Calculated properties

crystal; system; theory; remark; result
amorphous InGaZnO4 with 6.9 OH groups/nm²; "surface O atom (bonded to Ga and In, and to Al of the adsorbate; 0.4 Å below the adsorbate-free surface's top heavy atom) beside the adsorbed product of the step O-AlMe(OiPr)* + H2O → O-Al(OH)(OiPr)* + CH4 (earlier: AlMe2(OiPr) monomer binds at O-H and loses Me as CH4), surface coverage 0.86 nm⁻²"; r2SCAN ΔSCF on r2SCAN+rVV10 geometries; "its lab check passed, but had no case like this; one small patch, and a learned potential made the glass; the surface is metastable, as it has a lower form; the product may have lower forms"; "core-level O 1s binding energy (from the vacuum level of the adsorbate-free surface, calibrated to one measured line) 535.14 eV; core-level O 1s binding-energy shift (relative to the substrate's own line) 0.59 eV; initial-state part of the O 1s shift (relative to the substrate's own line) -0.04 eV; final-state (screening) part of the O 1s shift (relative to the substrate's own line) 0.63 eV"
OH-terminated α-cristobalite SiO2(101) bearing 4.9 single Si–OH groups per square nanometer; "Hf atom (in Cl3H2HfO3Sn; bonded to 2 O and 3 Cl) of the adsorbed product of the step Sn-O-H* + HfCl4 → Sn-O-HfCl3* + HCl (earlier: SnCl4 binds at O-H and loses Cl as HCl, then H2O replaces the grafted group's Cl with OH, releasing HCl (three times)), surface coverage 0.61 nm⁻²"; HSE06 ΔSCF on r2SCAN+rVV10 geometries; "its lab check passed, but had no case like this; its calibration, in a metal, may not carry over; the product may have lower forms; less sure for a transition metal in a compound"; core-level Hf 4f7/2 binding energy (from the vacuum level of the adsorbate-free surface, calibrated to one measured line) 23.11 eV